Calculated properties

crystal & system & theory & remark & minimum segregation energy over all sites, relative to a substitutional site in bulk RuAl (negative if bound) [eV] \\
\hline
Ti substituting for Al at the Σ3 (111)[1-10] symmetric tilt grain boundary in CsCl-type RuAl & one solute atom per 0.62 nm² & r2SCAN & not checked against measurements & 0.27 \\